| Compound | Symmetry | System | Method | Remark | Result |
|---|---|---|---|---|---|
| tetragonal BaSr2AlO4F | No. 140 | ε_biax = -1.6% in the (110) plane | r²SCAN | - | hole mass (harmonic mean over directions) 1.833 m_e; energy relative to the unstrained cell 5.105 meV/atom; mean in-plane stress, positive in tension -3.536 GPa |
| GaAl3As2P2 | Pm | - | r²SCAN | doubtful | hole mass (harmonic mean over directions) 0.304 m_e |
| rhombohedral MgAl2SiO6 | No. 148 | - | r²SCAN | - | hole mass (harmonic mean over directions) 1.941 m_e; shear modulus (Hill average) 147.7 GPa; Young's modulus (Hill average) 359.8 GPa; elastic constant C11 452.4 GPa; elastic constant C12 120.7 GPa |
| rhombohedral NaLi2Rh3S6 | No. 148 | - | TASK | - | hole mass (harmonic mean over directions) 1.216 m_e |
| trigonal HfRuCl6 | No. 162 | - | r²SCAN | doubtful | hole mass (harmonic mean over directions) 8.684 m_e |
| triclinic ordered FrBr0.2Cl0.2I0.6 | No. 2 | ordered, space group P1, 42% unlike pairs | GGA-PBEsol | doubtful | hole mass (harmonic mean over directions) 1.649 m_e |
| tetragonal Ca2TiO4 | No. 91 | uniaxially strained by +0.5% along [001] | GGA-PBEsol | - | hole mass (harmonic mean over directions) 1.979 m_e; energy relative to the unstrained cell -0.020 meV/atom; uniaxial stress, positive in tension 0.202 GPa |
| rhombohedral Be2Mg3Se2Te3 | No. 160 | ε_biax = +2% in the (0001) plane, all other strains zero | SCAN+rVV10 | - | hole mass (harmonic mean over directions) 0.495 m_e; energy relative to the unstrained cell 6.651 meV/atom; mean in-plane stress, positive in tension 1.993 GPa |
| orthorhombic GaB3N4 | No. 44 | 4 GPa | GFN1-xTB (tight binding) | doubtful | hole mass (harmonic mean over directions) 1.571 m_e |
| monoclinic MgPb3TeSe3 | No. 6 | - | r²SCAN | - | hole mass (harmonic mean over directions) 0.117 m_e |
| orthorhombic ordered Li4Sn0.5Ge0.5O4 | No. 38 | - | mBJ | - | hole mass (harmonic mean over directions) 1.984 m_e |
| 2H-BaNiO3 | No. 194 | - | TPSS | - | hole mass (harmonic mean over directions) 2.136 m_e |